Within r²SCAN, orthorhombic Ta2AuAl (Pmmm) is found to have a bare intraband plasma frequency ħω_p of 4.27 eV, a lowest of the three principal unscreened plasma energies of 3.09 eV, a lowest bulk plasmon energy of 16.29 eV, a localized surface plasmon resonance quality factor −ε1/ε2 at 633 nm of 0.01, an absorptance averaged over the solar spectrum in the opaque limit of 42 % and a visible transmittance T_vis at a film thickness of 10 nm of 24 %.
monoclinic C22H13F (P21) was studied in r2SCAN+rVV10, where its electric field gradient Vzz at F equals 27.4 ×10²¹ V/m² and its electric field gradient asymmetry η at the fluorine nucleus equals 0.20.